Simulation summary

Within r2SCAN+rVV10 on rev-vdW-DF2 geometries, an ordered monolayer of the carboxylic acid C12H22O2 (R-COOH → RCOO* + H*, R = undec-10-enyl, H* on a surface anion) on bare (-111) surface of the monoclinic polymorph of ZrO₂ (remark: not checked against measurements; a small difference, which magnifies errors) is found to have a differential reaction energy per molecule from 2.25 to 4.51 molecules/nm² (negative = favorable) of -2.4 eV.

An ordered monolayer of the phosphonic acid C11H25O4P (R-PO(OH)2 → RPO3H* + ½ H2, R = 11-hydroxyundecyl) on clean Al(111) was studied in BEEF-vdW on rev-vdW-DF2 geometries (remark: not checked against measurements; a thicker slab binds a little more weakly; a small difference, which magnifies errors), where its differential reaction energy per molecule from 3.63 to 4.15 molecules/nm² (negative = favorable) equals -3.6 eV and its differential reaction energy per molecule from 4.15 to 4.84 molecules/nm² (negative = favorable) equals -1.0 eV.

An ordered monolayer of the sulfonic acid C12H26O3S (R-SO3H → RSO3* + H*, R = dodecyl, H* on a surface anion) on pristine RuO₂(110) was studied in rev-vdW-DF2 (remark: not checked against measurements; r2SCAN+rVV10's magnetism here may be an artefact; a small difference, which magnifies errors; at one density or more, not every molecule is bonded to the surface; at one density or more, protons moved, so the layer isn't quite the equation's product; at one density or more, without spin, though the layer may be magnetic), where its differential reaction energy per molecule from 3.40 to 5.10 molecules/nm² (negative = favorable) equals -1.8 eV.

Within r2SCAN+rVV10 on rev-vdW-DF2 geometries, an ordered monolayer of the thiol C18H38S (R-SH → RS* + H*, R = octadecyl, H* on a surface anion) on bare tetragonal SrTiO3(001), TiO2-ended (remark: not checked against measurements; a small difference, which magnifies errors; at one density or more, protons moved, so the layer isn't quite the equation's product) is found to have a differential reaction energy per molecule from 3.30 to 4.95 molecules/nm² (negative = favorable) of -2.7 eV.

Within BEEF-vdW on rev-vdW-DF2 geometries, an ordered monolayer of the phosphonic acid C6H7O3P (R-PO(OH)2 → RPO3H* + ½ H2, R = phenyl) on bare θ-TaN(0001), ending in Ta (remark: not checked against measurements; the uncoated surface has a lower, rebuilt form; a small difference, which magnifies errors; at one density or more, not every molecule is bonded to the surface; at one density or more, a ring has leant over, and binds through its carbons; at one density or more, a proton has passed between the heads, so the equation gives their average form; at one density or more, a packing that reacted further is lower, so the layer may not last) is found to have a differential reaction energy per molecule from 3.36 to 3.84 molecules/nm² (negative = favorable) of -4.5 eV.

Within r2SCAN+rVV10 on rev-vdW-DF2 geometries, an ordered monolayer of C6H6O (R-OH → RO* + H*, R = phenyl, H* on a surface anion) on pristine MgO(100) (remark: not checked against measurements; a small difference, which magnifies errors; at one density or more, protons moved, so the layer isn't quite the equation's product) is found to have a differential reaction energy per molecule from 3.25 to 3.79 molecules/nm² (negative = favorable) of -1.1 eV and a differential reaction energy per molecule from 3.79 to 4.55 molecules/nm² (negative = favorable) of -0.6 eV.

An ordered monolayer of the thiol C11H24OS (R-SH → RS* + H*, R = 11-hydroxyundecyl, H* on a surface anion) on uncovered (110) surface of TiO₂ with the rutile structure was studied in BEEF-vdW on rev-vdW-DF2 geometries (remark: not checked against measurements; sensitive to the slab's thickness; a small difference, which magnifies errors; at one density or more, not every molecule is bonded to the surface; at one density or more, protons moved, so the layer isn't quite the equation's product), where its differential reaction energy per molecule from 3.49 to 5.23 molecules/nm² (negative = favorable) equals -1.0 eV.

An ordered monolayer of the silanetriol C12H12O3Si (O-H* + R-Si(OH)3 → O-Si(OH)2R* + H2O, R = biphenyl-4-yl) on 4H-SiC(0001) slab whose top Si atoms each carry one OH was studied in r2SCAN+rVV10 on rev-vdW-DF2 geometries (remark: not checked against measurements; on the hexagonally stacked one of this polytype's two terraces; the silanes aren't cross-linked; a small difference, which magnifies errors; at one density or more, a packing that reacted further is lower, so the layer may not last), where its differential reaction energy per molecule from 4.07 to 4.88 molecules/nm² (negative = favorable) equals 4.6 eV.

An ordered monolayer of the sulfonic acid C8H18O3S (R-SO3H → RSO3* + H*, R = octyl, H* on a surface anion) on pristine GaN(10-10) was studied in BEEF-vdW on rev-vdW-DF2 geometries (remark: not checked against measurements; a small difference, which magnifies errors), where its differential reaction energy per molecule from 2.43 to 3.04 molecules/nm² (negative = favorable) equals -4.4 eV and its differential reaction energy per molecule from 3.04 to 4.06 molecules/nm² (negative = favorable) equals -2.4 eV.

Within r2SCAN+rVV10 on rev-vdW-DF2 geometries, an ordered monolayer of the carboxylic acid C19H38O2 (R-COOH → RCOO* + H*, R = octadecyl, H* on a surface anion) on uncovered (110) surface of GeO₂ with the rutile structure (remark: not checked against measurements; sensitive to the slab's thickness; a small difference, which magnifies errors) is found to have a differential reaction energy per molecule from 2.80 to 3.74 molecules/nm² (negative = favorable) of -3.4 eV and a differential reaction energy per molecule from 3.74 to 4.20 molecules/nm² (negative = favorable) of -1.3 eV.

An ordered monolayer of the phosphonic acid C11H26NO3P (R-PO(OH)2 → RPO3H* + H*, R = 11-aminoundecyl, H* on a surface anion) on bare rutile SnO2(110) was studied in optB88-vdW on rev-vdW-DF2 geometries (remark: not checked against measurements; sensitive to the slab's thickness; a small difference, which magnifies errors; at one density or more, not every molecule is bonded to the surface; at one density or more, a proton has passed between the heads, so the equation gives their average form), where its differential reaction energy per molecule from 3.11 to 4.66 molecules/nm² (negative = favorable) equals -2.7 eV.

An ordered monolayer of the amine C10H6F17N (R-NH2 → RNH2*, R = 1H,1H,2H,2H-perfluorodecyl) on bare Ir(111) was studied in r2SCAN+rVV10 on rev-vdW-DF2 geometries (remark: not checked against measurements; a thicker slab probably binds a little more strongly; a small difference, which magnifies errors), where its differential reaction energy per molecule from 2.24 to 2.62 molecules/nm² (negative = favorable) equals -2.3 eV and its differential reaction energy per molecule from 2.62 to 3.14 molecules/nm² (negative = favorable) equals -1.6 eV.

An ordered monolayer of the amine C12H27N (R-NH2 → RNH2*, R = dodecyl) on clean Ru(10-10) was studied in r2SCAN+rVV10 on rev-vdW-DF2 geometries (remark: not checked against measurements; a small difference, which magnifies errors), where its differential reaction energy per molecule from 3.49 to 4.36 molecules/nm² (negative = favorable) equals -2.0 eV.

Within rev-vdW-DF2, an ordered monolayer of the phosphonic acid C11H23O3P (R-PO(OH)2 → RPO3H* + H*, R = undec-10-enyl, H* on a surface anion) on bare w-ZnO(10-10) (remark: not checked against measurements; a small difference, which magnifies errors; at one density or more, protons moved, so the layer isn't quite the equation's product) is found to have a differential reaction energy per molecule from 2.39 to 2.98 molecules/nm² (negative = favorable) of -4.1 eV.

Within r2SCAN+rVV10 on rev-vdW-DF2 geometries, an ordered monolayer of the carboxylic acid C13H23F3O2 (R-COOH → RCOO* + H*, R = 12,12,12-trifluorododecyl, H* on a surface anion) on bare (001) surface of the monoclinic polymorph of HfO₂ (remark: not checked against measurements; the surface may rebuild to a lower form; a small difference, which magnifies errors; at one density or more, includes a rearrangement of the surface) is found to have a differential reaction energy per molecule from 2.53 to 3.79 molecules/nm² (negative = favorable) of -3.5 eV.

Within optB88-vdW on rev-vdW-DF2 geometries, an ordered monolayer of the carboxylic acid C9H18O2 (R-COOH → RCOO* + ½ H2, R = octyl) on pristine NiAl(110) (remark: not checked against measurements; a small difference, which magnifies errors) is found to have a differential reaction energy per molecule from 3.46 to 4.33 molecules/nm² (negative = favorable) of -2.8 eV.

Within BEEF-vdW on rev-vdW-DF2 geometries, an ordered monolayer of the phosphonic acid C6H7O3P (R-PO(OH)2 → RPO3H* + ½ H2, R = phenyl) on bare TiC(100) (remark: not checked against measurements; a small difference, which magnifies errors) is found to have a differential reaction energy per molecule from 3.06 to 3.57 molecules/nm² (negative = favorable) of -2.1 eV and a differential reaction energy per molecule from 3.57 to 4.29 molecules/nm² (negative = favorable) of -0.5 eV.

Within rev-vdW-DF2, an ordered monolayer of the alkyne C14H26 (R-C≡CH → RCC* + ½ H2, R = dodecyl) on bare Au(111) (remark: not checked against measurements; without the herringbone reconstruction; a small difference, which magnifies errors) is found to have a differential reaction energy per molecule from 3.92 to 4.58 molecules/nm² (negative = favorable) of -0.8 eV and a differential reaction energy per molecule from 4.58 to 5.49 molecules/nm² (negative = favorable) of -0.9 eV.

An ordered monolayer of the phosphonic acid C11H26NO3P (R-PO(OH)2 → RPO3H* + ½ H2, R = 11-aminoundecyl) on bare Rh(111) was studied in r2SCAN+rVV10 on rev-vdW-DF2 geometries (remark: not checked against measurements; a small difference, which magnifies errors), where its differential reaction energy per molecule from 3.22 to 4.02 molecules/nm² (negative = favorable) equals -3.3 eV and its differential reaction energy per molecule from 4.02 to 4.60 molecules/nm² (negative = favorable) equals -2.1 eV.